First-principles data

a (11-20)-oriented trigonal ordered Mg<sub>0.5</sub>Zn<sub>0.5</sub>O surface (P3m1, No. 156) (film thickness 4.9 Å) was studied in PBE, where its ionization energy equals 5.63 eV.
Within PBEsol, antimony substituting for germanium in monoclinic ordered TiSi<sub>0.5</sub>Ge<sub>0.5</sub> (P2/m, No. 10) (biaxially strained by +1.5% in the ordered crystal's own (001) plane, 1 out of 6) is found to have a unit cell dimension a of 2.866 Å, a cell parameter along the b axis of 3.828 Å, a lattice parameter c of 5.711 Å, a ⟨d<sub>NN</sub>⟩ (dopant site, 12-fold coordination) of 2.887 Å and a change in cell volume per atom of 1.590 %.